Simulation summary

Within r2SCAN with a full core hole, an O atom (of a hydroxyl; neighbours In at 2.09 Å (which has 5 O), In at 2.16 Å (6 O); H at 0.986 Å; 0.99 Å from the defect) at interstitial H (charge +1; as a hydroxyl; nearest metals Ga at 2.4 Å, In at 2.5 Å, In at 2.5 Å, Zn at 2.7 Å and Ga at 2.9 Å) in In-Ga-Zn oxide (amorphous, 1:3:2 metal atomic ratio) (1 eV broadening, energy scale calibrated to ZnO's measured peak) (remark: such values missed their lab check; a learned potential made the glass) is found to have an oxygen K-edge photoabsorption onset (defined by σ reaching 0.25 Mb) of 532.75 eV, a center of gravity of the O K-edge absorption from 528 to 548 eV of 539.34 eV, an energy of the 1st of 4 peaks in the oxygen K-edge X-ray absorption spectrum of 533.9 eV, an O K-edge absorption peak energy (2nd of 4 peaks) of 537.8 eV, an O K-edge XANES peak position (peak 3 of 4) of 539.7 eV and an energy position of peak 4 of 4 in the O K-edge X-ray absorption near-edge structure of 545.4 eV.
The open step along [1-100] on the (0001) surface of Ti (P63/mmc) (unreconstructed, one layer high, from the vicinal (11-27) surface with terraces 5.1 Å wide, mean of two alternating steps, mean over the Ti atoms with 11 neighbours within 3.41 Å) was studied in GGA-PBEsol, where its outward relaxation perpendicular to the vicinal surface relative to the bulk-terminated position equals 0.06 Å, its average relative bond-length change Δd/d_bulk equals -0.4 % and its centre of the occupied d band (εd − EF) equals -1.20 eV.
Within r2SCAN+rVV10, a surface N atom (bonded to H and 3 Ti, and to Zr of the adsorbate; donating an H bond to Cl; 0.1 Å above the adsorbate-free surface's top heavy atom; one of 3 alike) beside intact adsorbed ZrCl4 on NH-terminated TiN(111) (1 ML of NH on the sites of the next N layer) (coverage 1.08 per nm²) (remark: an idealized termination) is found to have a d(N–H) of 1.03 Å, a shortest N–Ti bond length of 2.05 Å, a length of the longest nitrogen–titanium bond of 2.17 Å, a substrate–adsorbate bond distance d(N–Zr) of 2.31 Å and a hydrogen-bond distance from the donated H to the Cl acceptor of 2.16 Å.
a free-standing HfO₂ slab (parent phase: polar orthorhombic Pca21, orientation: (101), cation layers: 8) (polar axis c, with 1 × (O replaced by 2 Cl) on each face per 36 Å² cell) was studied in one-shot HSE06 on r2SCAN+rVV10 orbitals and geometries (remark: not checked against measurements; it may have no barrier to the lower form; only metastable; the k-mesh can miss a band edge), where its χ (bulk CBM, P⁺ surface) equals 2.40 eV and its bulk-based EA of the negatively polarized surface equals 4.46 eV.
a N3≡Ga• dangling bond near the SiO₂/GaN(11̄00) interface (0.7 Å into the GaN from interface 2, total charge 0, reaction: Ga• + H2O → Ga-OH + H) was studied in LC-ωPBE (remark: one path at one site in one model; the end was held apart, and is no minimum; a doubtful saddle; no saddle lies above both ends; not checked against measurements), where its back-reaction barrier, Eb,rev equals 0.00 eV.
Within binary-encounter-Bethe (BEB) theory on G0W0 levels//ωB97X-D3(BJ), gaseous Si(NH2)(NMe2)3 (name: aminotris(dimethylamino)silane) (remark: not checked against measurements) is found to have a 70 eV total electron ionisation (EI) cross-section of 32.4 Å², a 100 eV total electron ionisation (EI) cross-section of 31.4 Å², a 200 eV total electron ionisation (EI) cross-section of 24.8 Å², a 500 eV total electron ionisation (EI) cross-section of 14.4 Å² and a 1000 eV total electron ionisation (EI) cross-section of 8.73 Å².
Within LAK on r2SCAN geometries, an O atom (bonded to 4 In; 2.75 Å from the defect) at interstitial H (charge -1; as H on metal; nearest metals In at 1.8 Å, In at 1.9 Å, In at 2.9 Å, In at 3.2 Å and In at 3.3 Å) in amorphous indium gallium oxide with an atomic In:Ga ratio of 3:1 (remark: such values missed their lab check; a learned potential made the glass; usually not the lowest form at this charge) is found to have a nuclear quadrupole coupling constant C_Q of ¹⁷O of 1.85 MHz.
Within GGA-PBEsol, Sc/V co-doped orthorhombic Pbcn HfO₂ with 9.38% Sc and 9.38% V on the cation sites (stress-free, one quasi-random Hf26Sc3V3O64 cell) (remark: not checked against measurements) is found to have a smallest pseudocubic lattice constant of 4.861 Å, a length of the middle pseudocubic axis of 5.153 Å and a pseudocubic long-axis length of 5.690 Å.
NO adsorbed on Si-terminated CoSi2(111) precovered with 5.4 N per nm² (1.12 nm² cell) was studied in RPBE//rev-vdW-DF2 (remark: the same calculation in rev-vdW-DF2 missed its lab check on clean surfaces; the surface itself rearranges; the layer rearranges into a higher form than its reference, and a lower one may exist; the layer has a lower arrangement that the search missed; may include a further rebuilding of the surface; the layer is metastable), where its chemisorption or physisorption energy (negative if bound) equals -1.59 eV.
An In atom (neighbours O at 2.05, 2.09, 2.15 and 2.18 Å; H at 1.81 Å; nearest metal Zn at 3.08 Å; 1.81 Å from the defect) at interstitial H (charge -1; as H on metal; nearest metals In at 1.8 Å, In at 1.9 Å, In at 3.1 Å, In at 3.3 Å and Ga at 3.4 Å) in amorphous In-Ga-Zn oxide (In:Ga:Zn = 3:1:1) was studied in r²SCAN (remark: such values missed their lab check, which had only other elements; a learned potential made the glass; usually not the lowest form at this charge; the sign means little, as η is near 1), where its ¹¹⁵In NQCC (C_Q) equals 148 MHz and its asymmetry parameter of the nuclear quadrupole interaction equals 0.97.
the gas-phase dissociative ionization e⁻ + BCl2(dmae) → BCl2 + dmae⁺ (rearranged) + 2 e⁻ (dmae: 2-dimethylaminoethoxo) was studied in CCSD(T)//ωB97X-D3(BJ) (remark: not checked against measurements), where its thermochemical threshold at 0 K equals 11.11 eV.
An O atom (bonded to 1 In and 2 Ga; 3.70 Å from the defect) at an O vacancy holding two H (charge +2; as one H on metal and a hydroxyl; the missing O was bonded to 3 In and 1 Ga; nearest metals In at 2.0 Å, In at 2.2 Å, Ga at 2.4 Å, In at 2.8 Å and In at 3.8 Å) in amorphous indium gallium oxide with an atomic In:Ga ratio of 1:1 was studied in HSE06 on r2SCAN geometries (remark: such values missed their lab check; a learned potential made the glass), where its nuclear quadrupole coupling constant C_Q of ¹⁷O equals 4.33 MHz.
The reaction Ti(NMe2)4 → Ti(NMe2)3* + NMe2* (dissociative adsorption) on clean Ni(111) (0.83 nm² cell) was studied in rev-vdW-DF2//r2SCAN+rVV10 (remark: not checked against measurements), where its E_ads of the unreacted molecule (negative = bound) equals -1.94 eV, its product energy referenced to the separated reactants equals -1.90 eV and its reaction energy at the most stable site found, from separated reactants to product equals -2.03 eV.
Within rev-vdW-DF2, atomic H adsorbed on Si-terminated MnP-type RhSi(011) (axes b < a < c) precovered with 8.8 CH3 per nm² (1.58 nm² cell) (remark: the layer has a lower arrangement that the search missed; the search may have missed a lower arrangement of the layer) is found to have a net QTAIM charge on the adsorbate of -0.11 e, a ΔΦ_ads of -0.02 eV and a wavenumber of the stiffest harmonic adsorbate mode of 1889 cm^-1.
Al on Si's site next to a vacancy of O in Si2N2O (Cmc21) (charge -1, C1 symmetry, local vibrational mode: the highest of 2, mostly of atoms other than the defect's Al, in a phonon gap) was studied in PBEsol at r2SCAN's lattice (remark: its lab check passed, but had no case like this), where its harmonic frequency ω equals 856 cm^-1.
An O atom (bonded to 2 Ga and 1 Zn; 2.63 Å from the defect) (the lower in shift of 2 such) at an O vacancy with one H 3.7 Å away (charge -1; as H on metal; the missing O was bonded to 2 Ga and 1 Zn; the metals nearest to the vacant site are Zn at 1.4 Å, In at 1.9 Å, Zn at 2.3 Å, Ga at 3.0 Å and Zn at 3.3 Å) in In-Ga-Zn oxide (amorphous, 1:1:2 metal atomic ratio) was studied in r²SCAN (remark: not checked against measurements; a learned potential made the glass; metals trap two of the electrons, and in HSE06 such forms are almost never as stable as charge +1; without the cell's charged background, about 0.2 eV higher per unit of positive charge; with the core hole its sign may differ), where its O 1s binding energy shift without final-state effects, relative to the O average in the defect-free film equals 0.17 eV and its O 1s BE shift (initial state only, same atom, defective minus pristine) equals -0.24 eV.
Within r2SCAN on r2SCAN+rVV10 geometries, one triplet O2 molecule in amorphous SiOₓ with x = 1.5 (modelled as Si44O66) (at one cell's lowest site, centred 2.99 Å from the nearest atom of the undisturbed glass, closest contact O to O 2.99 Å) (remark: not checked against measurements; the glass is a bond-switching model; the search can miss sites where the gas takes an electron or reacts) is found to have a binding energy of the dissolved species in the host (free gas as zero, negative if bound) of -0.09 eV.
Within GGA-PBEsol, the band of the bend of CH bonded to two C and Ir (mixed with the C-C stretch of CH2 bonded to two C; the 5th highest in wavenumber of 8 such; 2 modes per cell) at the reacting site after the step O-H* + Ir(EtCp)(cod) → O-Ir(cod)* + EtCpH (cod = 1,5-cyclooctadiene) on α-cristobalite SiO₂(101) surface with 4.9 single silanol groups per nm² (1.6 nm² cell) (remark: not checked against measurements; another conformer than in r2SCAN+rVV10; the product may have lower forms) is found to have an infrared intensity per cell for polarization perpendicular to the surface of 0.5 km/mol.
Within rev-vdW-DF2, bond cleavage in CH₃CH(CH₃)OH* yielding CH₃CH(CH₃)O* and H* on the (110) facet of Mo after preadsorption of 2.3 C5H4Et per nm² (1.75 nm² cell) is found to have an O–H distance in the transition state, breaking bond of 1.19 Å, an absolute value of the transition-state imaginary frequency, frozen slab of 1111 cm^-1, a q_ads(TS), net Bader charge of -0.37 e and a ZPE difference between transition state and initial state of -0.19 eV.
Within HSE06-D3(BJ)//r2SCAN+rVV10 with a ωB97M-V cluster correction, the reaction Ge-H* + WF6 → Ge-WF5* + HF (ligand exchange on a hydrogen-ended surface) on Ge(111) whose outermost Ge atoms each hold one H (1.25 nm² cell) (remark: not checked against measurements; its electronic state is in doubt) is found to have an E_ads of the unreacted molecule (negative = bound) of -0.27 eV.
Within harmonic transition-state theory on r2SCAN+rVV10//rev-vdW-DF2, AlCl₃* → AlCl₂* + Cl* on I-precovered Al/Sc-terminated Al₃Sc(111) (5.2 I/nm²) (1.16 nm² cell) (remark: the same calculation in rev-vdW-DF2 missed its lab check on clean surfaces' barriers; the saddle has no imaginary mode on a rigid slab; the layer rearranges into a higher form than its reference, and a lower one may exist; any barrier to entering the layer is left out; may be too fast, as any rise to the separated fragments isn't counted) is found to have a log₁₀ of the reaction probability per gas-surface collision at 300 °C, without blocking by the layer of 0.0.
Within optB88-vdW//rev-vdW-DF2, HCHO* → CH₂* + O* on Ru(0001) precovered with 2.0 CH₂CHCHCH₂/nm² (1.02 nm² cell) (remark: the same calculation in rev-vdW-DF2 missed its lab check on clean surfaces' barriers) is found to have a reaction barrier measured from the adsorbed reactant of 0.91 eV, an Ea of the reverse step, with the products adsorbed apart as the reference of 1.79 eV and a transition-state energy relative to that on the clean surface, both referenced to the gas phase of -0.02 eV.
the wet-etch step cleaving the Si-H bond of SiH(CH₃)₂-H (cluster model of H-rich SiC or SiCO) with OH⁻ in water (3 further explicit waters, etchant at 1 mol/L, associative path) was studied in r2SCAN-D4/SMD//B3LYP-D4 (remark: this method missed its lab check), where its reactant-complex free energy at 25 °C, referenced to the free reactants equals 26.8 kJ mol⁻¹, its Gibbs energy of activation Δ‡G for TS1 measured from the isolated reactants (formation of the Si-O bond, 25 °C) equals 70.0 kJ mol⁻¹, its G(first intermediate, adduct) − G(separated reactants) at 25 °C equals 65.6 kJ mol⁻¹, its ΔG(isolated reactants → transition state 2) for cleavage of the Si–H bond at 25 °C equals 72.4 kJ mol⁻¹, its relative Gibbs energy ΔG of INT2 (bond cleaved, incoming group bound to the central atom, 25 °C, separated reactants as zero) equals 29.1 kJ mol⁻¹ and its G_rel of the product complex (25 °C, reference: infinitely separated reactants) equals -71.9 kJ mol⁻¹.
Within optB88-vdW//rev-vdW-DF2, W(CO)₆(g) + 4 CH₃CH₂OH(g) → W(s) + 6 CH₃CHO(g) + 2 CO₂(g) (remark: this method missed its lab check, putting depositions too far uphill) is found to have an electronic reaction energy ΔEr of 1.25 eV, a Gibbs free energy of reaction at 200 °C and 1 bar partial pressure of each gas of -1.19 eV, a Gibbs free energy of reaction at 300 °C and 1 bar partial pressure of each gas of -1.62 eV and a Gibbs free energy of reaction at 400 °C and 1 bar partial pressure of each gas of -2.04 eV.
Be_Al–Mg_Al in aluminium nitride (charge -1, spin 1/2, about Cs symmetry, nucleus: Al with 4 N at 1.87 to 1.90 Å, 1.9 Å from the atom with the most spin, mean of 2 alike) was studied in DD-PBE0 on HSE06 geometries, where its aluminum-27 nuclear quadrupole coupling eQV_zz/h equals 3.40 MHz and its atomic spin population (Voronoi partitioning) equals -0.002 electrons.
An In atom (bonded to 5 O; 3.24 Å from the defect) at an O vacancy (charge +2; the missing O was bonded to 2 In and 1 Ga; nearest metals In at 2.5 Å, Ga at 2.6 Å, In at 2.6 Å, In at 3.2 Å and In at 3.5 Å) in In-Ga-Zn oxide (amorphous, 4:1:1 metal atomic ratio) was studied in LAK on r2SCAN geometries (remark: such values missed their lab check, which had only other elements; a learned potential made the glass), where its ¹¹⁵In NQCC (C_Q) equals -189 MHz.
The reaction Sn-O + HCl → Sn-Cl + H-O of one molecule with one Sn-O bond in amorphous-phase SnO₂ (at one 2.05 Å bond picked as typical, with the attacked Sn bonded to 6 O, and the leaving O to 3 Sn at angles of 102° and 130° to the bond, in the product) was studied in r2SCAN+rVV10 (remark: a learned potential made the glass; other bonds change too; the molecule falls apart with no barrier), where its Bader charge on Sn at the site of attack equals 2.51 e, its Bader effective charge of the departing O atom equals -1.33 e, its Bader effective charge of the Cl atom originating from the molecule equals -0.63 e and its Bader charge q(H) of the transferred atom equals 0.66 e.
Within r2SCAN on HSE06 geometries, Ga_Hf–La_Zr in hafnium zirconate (#7) (polar orthorhombic phase, Hf and Zr in alternate (001) planes, charge -1, spin 1/2, about C1 symmetry, nucleus: Ga with 5 O at 1.89 to 2.10 Å, part of the defect, 2.69 Å from the atom with the most spin) (remark: this charge is never the stable one) is found to have a ⁶⁹Ga quadrupolar coupling constant CQ of 15.1 MHz and an atomic spin population (Voronoi partitioning) of -0.004 electrons.
Within r²SCAN, a Ga atom (bonded to 4 O; 3.07 Å from the defect) at interstitial H (charge +1; as a hydroxyl; nearest metals Ga at 2.4 Å, In at 2.8 Å, Ga at 2.8 Å, In at 3.0 Å and Ga at 3.1 Å) in amorphous indium gallium oxide with an atomic In:Ga ratio of 1:2 (remark: not checked against measurements; a learned potential made the glass; without the cell's charged background, about 0.2 eV higher per unit of positive charge; with the core hole its sign may differ) is found to have a Ga 1s binding energy shift without final-state effects, relative to the Ga average in the defect-free film of -0.41 eV and a Ga 1s BE shift (initial state only, same atom, defective minus pristine) of 0.19 eV.
A surface Zn atom (bonded to 3 S, and to Cl of the adsorbate; 2.0 Å below the adsorbate-free surface's top heavy atom) beside reacted HCl (split into Cl (on Zn) and H (on S)) on sphalerite-type ZnS(110) with one H₂S for each top-layer Zn, one third of them dissociated into SH and H (coverage 0.82 per nm²) was studied in HSE06 ΔSCF on r2SCAN+rVV10 geometries (remark: its lab check passed, but had no case like this; the surface is metastable, as it has a lower form; its calibration, in a metal, may not carry over; other products may be lower), where its Zn 2p3/2 binding energy (referenced to the vacuum level of the adsorbate-free surface, calibrated to one measured line) equals 1026.41 eV.
An O atom (neighbours Ga at 1.86 Å (which has 5 O), Ga at 1.87 Å (4 O), In at 2.22 Å (6 O)) in amorphous indium gallium oxide with an atomic In:Ga ratio of 1:5 (defect-free, quenched sample 6, 1 eV broadening, energy scale calibrated to ZnO's measured peak) was studied in LAK with a full core hole on r2SCAN geometries (remark: not checked against measurements; a learned potential made the glass), where its peak absorption cross section at the oxygen K edge (1st peak out of 3) equals 1.24 Mb, its σ_peak (O K-edge, 2nd of 3 peaks) equals 1.03 Mb and its O K-edge XANES intensity at the top of peak 3 of 3 (as a cross section) equals 0.37 Mb.
Within ωB97M-V//r2SCAN+rVV10 with a CCSD(T) cluster correction, the reaction Si2H6(g) + H* → Si2H5* + H2(g) (exchange with a surface group; the molecule's Si atom gives one of its own H atoms to the leaving group, and takes the surface's) at a surface Sn atom next to Ge on H-covered Ge(001)-2×1 (2.56 nm² cell) (remark: not checked against measurements) is found to have an activation barrier relative to the adsorbed state of 2.39 eV, an ETS relative to separated reactants of 1.93 eV, an Eb,rev referenced to the adsorbed products of 2.58 eV and an energetic span δE, max(Ej − Ei) with state j after state i, desorption included of 2.39 eV.